First-principles data

Formula  Space group  Method  Remark  Result
trigonal BaGaPO  P3m1  DFT-PBEsol  -  hole mass (harmonic mean over directions) 0.239 m_e; shear modulus (Hill average) 31.17 GPa; Young's modulus (Hill average) 80.86 GPa; elastic constant C11 121.1 GPa; elastic constant C12 44.37 GPa
BeCdSn2P4  I-4  DFT-PBEsol  -  hole mass (harmonic mean over directions) 0.175 m_e; shear modulus (Hill average) 38.61 GPa; Young's modulus (Hill average) 98.15 GPa; elastic constant C11 104.4 GPa; elastic constant C12 54.10 GPa; elastic constant C13 54.09 GPa
Ba2GaVO6  Fm-3m  AK13  doubtful  hole mass (harmonic mean over directions) 1.622 m_e
hexagonal K<sub>2</sub>TiH<sub>6</sub>  P-62m  MS2  -  hole mass (harmonic mean over directions) 2.799 m_e
Mg2PbSiP4  I-4  DFT (r2SCAN)  -  hole mass (harmonic mean over directions) 0.348 m_e
rhombohedral KCuF<sub>2</sub>  R-3m  mBEEF  doubtful  hole mass (harmonic mean over directions) 5.499 m_e
monoclinic Cd<sub>3</sub>InGa<sub>2</sub>P<sub>3</sub>Se<sub>3</sub>  Cm  DFT (r2SCAN)  -  hole mass (harmonic mean over directions) 0.206 m_e; highest zone-centre vibration of the computed cell 346.6 cm⁻¹; energy of mixing from CdInPSe and CdGaPSe in the R3m structure -2.719 meV/atom
trigonal MgBeZn<sub>4</sub>Se<sub>6</sub>  P3m1  PBEsol+U  -  hole mass (harmonic mean over directions) 0.395 m_e
tetragonal CsNaCdS<sub>2</sub>  I-4m2  DFT (r2SCAN)  -  hole mass (harmonic mean over directions) 0.927 m_e
trigonal BaPtWO<sub>6</sub>  P312  r2SCAN+D3(BJ)  -  hole mass (harmonic mean over directions) 1.395 m_e
Ag2LiRhH6  P-3m1  DFT (r2SCAN)  -  hole mass (harmonic mean over directions) 0.511 m_e; highest zone-centre vibration of the computed cell 1818 cm⁻¹
monoclinic Rb<sub>2</sub>LaBiS<sub>4</sub>  P2/m  SG4  -  hole mass (harmonic mean over directions) 0.693 m_e
hexagonal LiBaBi  P6<sub>3</sub>/mmc  BLYP  -  hole mass (harmonic mean over directions) 0.162 m_e
rhombohedral Al<sub>7</sub>P<sub>3</sub>AsSb<sub>3</sub>  R3m  DFT (r2SCAN)  -  hole mass (harmonic mean over directions) 0.302 m_e
tetragonal Sc<sub>2</sub>GaAlN<sub>4</sub>  I-4  SCAN  -  hole mass (harmonic mean over directions) 2.591 m_e
trigonal NaLi<sub>2</sub>LaP<sub>2</sub>  P-3m1  DFT-PBEsol  -  hole mass (harmonic mean over directions) 0.494 m_e; shear modulus (Hill average) 44.66 GPa; Young's modulus (Hill average) 104.8 GPa; elastic constant C11 124.1 GPa; elastic constant C12 26.21 GPa
triclinic Al<sub>2</sub>In<sub>2</sub>P<sub>2</sub>AsSb  P1  DFT (r2SCAN)  -  hole mass (harmonic mean over directions) 0.200 m_e; highest zone-centre vibration of the computed cell 422.0 cm⁻¹; energy of mixing from In4P2AsSb and Al4P2AsSb in the I-4 structure -0.166 meV/atom
GeTiN2O  I4mm  TASK  -  hole mass (harmonic mean over directions) 0.610 m_e
monoclinic Fr<sub>2</sub>PI<sub>3</sub>Br<sub>2</sub>  Cm  DFT-PBEsol  doubtful  hole mass (harmonic mean over directions) 1.669 m_e
monoclinic Ag<sub>6</sub>AsPS<sub>8</sub>  Pm  DFT (r2SCAN)  -  hole mass (harmonic mean over directions) 0.924 m_e; energy of mixing from Ag3PS4 and Ag3AsS4 in the Pmn21 structure 0.912 meV/atom
Sr4SSe3  Pmmm  rMS-RPBEl  -  hole mass (harmonic mean over directions) 0.521 m_e
monoclinic CsRbBi<sub>2</sub>F<sub>8</sub>  C2  TASK  doubtful  hole mass (harmonic mean over directions) 2.406 m_e
cubic LiTaIrAl  F-43m  LDA (VWN)  -  hole mass (harmonic mean over directions) 0.263 m_e
trigonal Ca<sub>2</sub>PbS<sub>3</sub>  P-3m1  DFT (r2SCAN)  -  hole mass (harmonic mean over directions) 0.428 m_e
orthorhombic In<sub>4</sub>AlP<sub>4</sub>Sb  Imm2  DFT (r2SCAN)  doubtful  hole mass (harmonic mean over directions) 0.186 m_e
GaInAl2O6  P-3m1  r2SCAN+rVV10  -  hole mass (harmonic mean over directions) 1.487 m_e
tetragonal CsTl<sub>2</sub>NbTe<sub>4</sub>  I-42m  LAK  doubtful  hole mass (harmonic mean over directions) 0.538 m_e
rhombohedral In<sub>2</sub>Al<sub>5</sub>Sb<sub>4</sub>As<sub>3</sub>  R3m  DFT (LDA)  -  hole mass (harmonic mean over directions) 0.131 m_e
Ba2HgO2Cl2  C2/m  r2SCAN-L  doubtful  hole mass (harmonic mean over directions) 2.944 m_e
SeAs2O6F2  P-3  rVV10  -  hole mass (harmonic mean over directions) 3.266 m_e; shear modulus (Hill average) 18.43 GPa; Young's modulus (Hill average) 45.69 GPa; elastic constant C11 73.37 GPa; elastic constant C12 14.44 GPa; elastic constant C13 16.67 GPa
rhombohedral SnPb<sub>3</sub>SeTe<sub>3</sub>  R3m  DFT (LDA)  doubtful: the gap is so narrow that the bands may be inverted  hole mass (harmonic mean over directions) 0.061 m_e
tetragonal Li<sub>2</sub>TlGaTe<sub>4</sub>  I-4  DFT (LDA)  -  hole mass (harmonic mean over directions) 0.342 m_e